{"formula": "GaAlN2(11-20)", "sg": "P3m1, No. 156", "case": "6.3 Å thick layer", "xc": "DFT-PBE", "remark": "doubtful: it includes the strain energy of another functional's geometry", "surface energy per unit area [J/m²]": 2.0}